Formula; Symmetry; Case; Method; Remark; EA [eV]
ordered Hf0.25Zr0.75S2; -; Te substituting for S (Te_S) (next to 3 Zr) in a sheet, 1 in 24; hybrid DFT (HSE06); -; 5.08
NaReO4; I41/a; (001) surface, 8.7 Å film; HSE06@PBE; -; 4.03
tetragonal CdLiCsTe2(100) slab; I-4m2, no. 119; 4.6 Å film; DFT (r2SCAN); -; 2.35
CaPS3; -; C substituting for P (C_P) in a sheet, 1 in 6; DFT (PBEsol); doubtful: the cell's symmetry or starting geometry may have kept it from a lower structure; 6.52
hexagonal Na3Ba3PBi2(10-10) slab; P-62m, no. 189; 21.7 Å film; r²SCAN-L; -; 2.40
trigonal MnTlAsI6(11-20) slab; P312, no. 149; 11.0 Å film; DFT (PBEsol); -; 4.18
rhombohedral AgAsO3(11-20) slab; R-3, no. 148; 9.8 Å film; DFT (LDA); -; 5.82
tetragonal AuCuCs2Cl2Br4(100) slab; I4/mmm, no. 139; 14.9 Å film; DFT (PBEsol); -; 5.11
MoSn4S10; C2/m; sheet, 1 layer; hybrid DFT (HSE06); doubtful; 6.28
PtTeCl2; -; neutral Pt vacancy (V_Pt) in a sheet, 32-atom cell; SOGGA; doubtful; 5.46
orthorhombic PbO2(100) slab; Pnma, no. 62; 8.1 Å film; HSEsol+SOC; -; 7.11
trigonal ordered In0.5Ga0.5P0.5Sb0.5(11-20) slab; P3m1, no. 156; 4.2 Å film; PBEsol+D3(BJ); -; 3.90
monoclinic SnHgAg2S3Te(010) slab; Cm, no. 8; 16.3 Å film; DFT (PBEsol); -; 5.17
ZnPS3; -; free-standing 2D crystal; hybrid DFT (HSE06); -; 2.98
monoclinic AlGaS2Se(010) slab; Cm, no. 8; 11.2 Å film; hybrid DFT (HSE06); -; 3.78
hexagonal AuYO2(10-10) slab; P6_3/mmc, no. 194; 15.3 Å film; DFT (LDA); -; 2.99
monoclinic AlBiTe3(110) slab; P2_1/m, no. 11; 11.1 Å film; DFT (PBEsol); -; 4.28
monoclinic ReTl2Cl2Br4(001) slab; C2/m, no. 12; 11.8 Å film; DFT (r2SCAN); not the ground state; 4.65
tetragonal Tl2BeGeTe4(001) slab; I-42m, no. 121; 13.1 Å film; HSEsol; -; 4.37
trigonal BiSF; P3m1, no. 156; free-standing 2D crystal, 3 layers; r²SCAN+rVV10; doubtful; 6.94
monoclinic ordered Ba0.2Ca0.8Te(110) slab; C2/m, no. 12; 8.6 Å film; PBEsol+D3; -; 2.38
rhombohedral ScYO3(10-11) slab; R-3, no. 148; 18.2 Å film; DFT (r2SCAN); -; 1.15
monoclinic CuFrAs(110) slab; C2/m, no. 12; 11.9 Å film; TM; -; 3.65
cubic TlCl(001) slab; Fm-3m, no. 225; 15.8 Å film; DFT (PBEsol); -; 2.96
monoclinic PtNi2F8(001) slab; C2/m, no. 12; 12.5 Å film; DFT (PBEsol); not the ground state; 6.25
HfGeN2O; Cc; (010) surface, 12.3 Å film; DFT (r2SCAN); -; 2.66
hexagonal Sc2CS(11-20) slab; P6_3/mmc, no. 194; 5.1 Å film; DFT (r2SCAN); -; 3.42
orthorhombic HPN2(100) slab; P2_12_12_1, no. 19; 7.0 Å film; hybrid DFT (HSE06); -; 3.41
ZrPtSe2Te2; Cm; sheet, 2 layers; DFT (r2SCAN); doubtful; 4.92
rhombohedral MgI2; R-3m, no. 166; free-standing 2D crystal, 2 layers; rVV10; -; 3.10
BaSrAgBi; F-43m; (110) surface, 5.7 Å film; hybrid DFT (HSE06); -; 2.51
orthorhombic HgGeSe(110) slab; Pmn2_1, no. 31; 16.6 Å film; hybrid DFT (HSE06); -; 4.43